Cl-terminated Si(100)-(2×1) (one Cl per dimer atom), one impact of a neutral 75 eV Ar atom, along the surface normal, aimed 0.1 Å off the outermost atom (Cl), line of flight 0.10 Å from Cl located 1.9 Å above the top and 0.67 Å from Si at the top, substrate at 0 K, depths positive below the host's highest atom, negative above by r2SCAN molecular dynamics (remark: the slab is thin for this impact; one trajectory, not a mean) -> projectile depth at 37.2 fs -2.72 Å, projectile depth at 69.6 fs -2.77 Å, projectile depth at 152.2 fs -3.18 Å, projectile depth at 236.2 fs -3.85 Å, projectile depth at 278.2 fs -4.25 Å, projectile depth at 362.2 fs -5.26 Å